CoPt4Cu3 (P1) by HSE06 hybrid DFT → total magnetic moment per atom 0.35 μB per atom
MnPt5 (C2/m, monoclinic) by DFT (PBEsol) (remark: not the ground state) → total magnetic moment per atom 0.69 μB per atom
Mn2Co4Au2N (I4/mmm, tetragonal) by DFT-LDA → total magnetic moment per atom 1.10 μB per atom
FeAu4Zn3 (P4/mmm, tetragonal) by r2SCAN meta-GGA → total magnetic moment per atom 0.40 μB per atom
MnCoNi2 (100) (I4/mmm, tetragonal), 5.2 Å film by DFT (PBEsol) → total magnetic moment per atom 1.57 μB per atom
BaFe2H6 (10-11) (P6/mmm, hexagonal), 6.2 Å film by HISS → total magnetic moment per atom 0.64 μB per atom
FeNi2 (110) (I4/mmm, tetragonal), 3.5 Å film by DFT (PBEsol) → total magnetic moment per atom 1.42 μB per atom
CuZrF6 (C2/m), (001) surface, 12.4 Å film by SCAN+rVV10 → total magnetic moment per atom 0.12 μB per atom
FeZn2 (001) (Cmcm, orthorhombic), 4.2 Å film by DFT (PBEsol) → total magnetic moment per atom 0.72 μB per atom
VNb2TaO8 (010) (Imm2, orthorhombic), 10.2 Å film by HSE06 hybrid DFT (remark: not the ground state) → total magnetic moment per atom 0.22 μB per atom
Hf2CoN2 (Fmmm, orthorhombic) by r2SCAN meta-GGA → total magnetic moment per atom 0.16 μB per atom
SmPdP (11-20) (P6_3/mmc, hexagonal), 4.1 Å film by DFT (PBEsol) → total magnetic moment per atom 1.73 μB per atom
VCo3Ga2 (110) (P4/mmm, tetragonal), 3.8 Å film by r2SCAN meta-GGA (remark: doubtful) → total magnetic moment per atom 0.50 μB per atom
Fe5AgPt3Ni (Pmm2) by HISS → total magnetic moment per atom 1.80 μB per atom
Ti6Ag3Au5 (Amm2, orthorhombic) by r2SCAN meta-GGA (remark: doubtful: the cells may be in different spin or electronic states, so their differences needn't come from the stated change) → total magnetic moment per atom 0.09 μB per atom
TiTaCo2Ni4 (Pmm2, orthorhombic) by DFT (PBEsol) → total magnetic moment per atom 0.22 μB per atom
Fe4Co3 (R-3m), (10-11) surface, 10.1 Å film by r²SCAN+rVV10 → total magnetic moment per atom 2.46 μB per atom
Mn3Co5Ni2 (110) (P4/mmm, tetragonal), 6.9 Å film by DFT (PBEsol) (remark: not the ground state) → total magnetic moment per atom 2.01 μB per atom
tolbachite (CuCl2) by rev-vdW-DF2 → total magnetic moment per atom 0.31 μB per atom
CoCrP2 (010) (Pmc2_1, orthorhombic), 11.5 Å film by v2-sregTM → total magnetic moment per atom 0.42 μB per atom
Sr4IrO6 (R-3c, rhombohedral) by optB88-vdW (remark: doubtful: the smearing may have much effect on the result) → total magnetic moment per atom 0.04 μB per atom
RbMoCl6 (R-3m, rhombohedral) by HSE06 hybrid DFT → total magnetic moment per atom 0.12 μB per atom
Cr2Pt6B, thin (111)-oriented layer, about 14 Å thick (on the ordered crystal's own axes) by DFT (PBEsol) → total magnetic moment per atom 0.74 μB per atom
Mg2MnSe3 (Imm2, orthorhombic) by HSE06 hybrid DFT (remark: not the ground state) → total magnetic moment per atom 0.83 μB per atom
Cr3CAs (110) (Cmcm, orthorhombic), 8.4 Å film by r2SCAN meta-GGA (remark: not the ground state; doubtful) → total magnetic moment per atom 1.00 μB per atom
WCo3 (100) (Pmmn, orthorhombic), 4.0 Å film by HSE06 hybrid DFT → total magnetic moment per atom 0.85 μB per atom
VFe2C (Pna2_1, orthorhombic) by vdW-DF (remark: doubtful) → total magnetic moment per atom 0.65 μB per atom
RhPd4Ni4 (I4/mmm), (110) surface, 16.8 Å film by DFT (PBEsol) → total magnetic moment per atom 0.60 μB per atom
V2OH2F2 (C2/c, monoclinic) by vdW-DF2 → total magnetic moment per atom 0.57 μB per atom
MnCu2Zn6 (C2/m) by HSE12 (remark: not the ground state) → total magnetic moment per atom 0.46 μB per atom
Mn2Ge (10-10) (P6_3/mmc, hexagonal), 14.2 Å film by HSE06 hybrid DFT → total magnetic moment per atom 2.36 μB per atom
Cs4CrTe4 (110) (I-42m, tetragonal), 10.6 Å film by DFT (PBEsol) → total magnetic moment per atom 0.22 μB per atom